| Compound | System | Theory | Remark | Result |
|---|---|---|---|---|
| InGaZnO<sub>4</sub> in a low-density amorphous state at 5.24 g/cm³ | O atom (neighbours Zn at 1.85 Å (which has 3 O), Ga at 1.90 Å (5 O), Ga at 1.95 Å (4 O); 3.53 Å from the defect) at an O vacancy (charge 0; the missing O was bonded to 1 In, 1 Ga and 1 Zn; nearest metals Ga at 1.5 Å, In at 1.9 Å, Zn at 3.0 Å, Zn at 3.4 Å and Zn at 3.7 Å) | DFT (r2SCAN) | not checked against measurements; a learned potential made the glass; with the core hole its sign may differ | initial-state chemical shift of the O 1s binding energy from its mean in the defect-free film 0.47 eV; initial-state ΔBE(O 1s) vs. the same atom without the defect 0.47 eV |
| α-quartz SiO<sub>2</sub>(0001) surface with 9.7 geminal OH groups per nm² | etch step (*O)SiF3 + H2(g) → *OH + SiHF3(g) (H2 breaking the last Si-O back bond; once the site has reacted with 1 HF), 1.44 nm² surface cell | transition-state theory on r2SCAN+rVV10 | this method missed its lab check on barriers | base-10 logarithm of the reaction rate in s⁻¹ per unoccupied site, starting from the gaseous reactant at 1 Torr and 25 °C -33.4; base-10 logarithm of the reaction rate in s⁻¹ per unoccupied site, starting from the gaseous reactant at 1 Torr and 250 °C -17.8; base-10 logarithm of the reaction rate in s⁻¹ per unoccupied site, starting from the gaseous reactant at 1 Torr and 600 °C -9.6 |